## monoclinic La₂Ru₂Si₂C (#12), element: C
r2SCAN, with a core hole results
mean E_B(C 1s) with the core hole included: 283.04 eV
ΔE_B of C 1s (max − min over sites): 0.00 eV